Computed values

Formula & Space group & System & Theory & Remark & Result \\
\hline
Bi$_2$NiRuTi$_2$ & I$\bar{4}$2d & under biaxial strain of +1.6% in the (001) plane, other dimensions fixed & r2SCAN meta-GGA & - & calculated energy band gap 0.4 eV \\
Ru2Nb2C3 & C2/m & - & BLYP & - & DOS within ~0.2 eV of E$_F$ 0.382 states/eV per atom \\
NiMo$_7$ & Im$\bar{3}$m & same cell size and shape as Ta$_7$Ni & TASK & - & DOS within ~0.2 eV of E$_F$ 0.959 states/eV per atom; spin polarization around the Fermi energy -7.33 %; maximum atom-resolved spin moment 0.479 μ_B \\
SbTeSe3 & P21/m & - & PET-OMat-S (machine-learned potential) & doubtful: it relaxed to a cell whose proportions differ from the given one's by over 8%; without LO-TO splitting & highest optical phonon frequency at Γ 235 cm⁻¹ \\
CoMo$_4$Nb$_5$ & P4/mmm & - & GGA-PBEsol & - & DOS within ~0.2 eV of E$_F$ 0.780 states/eV per atom \\
Hf$_4$B$_2$GeZn & P$\bar{6}$m2 & same cell size and shape as Hf$_4$C$_2$GeZn & HISS & - & calculated energy band gap 0.0 eV \\
Ga$_8$CuMnRh$_6$ & I4/mmm & - & MACE-MPA-0 (machine-learned potential) & - & heat of formation -0.5 eV/atom \\
Bi$_3$Ga$_4$N & Pm$\bar{3}$m & - & LAK & - & heat of formation 0.8 eV/atom \\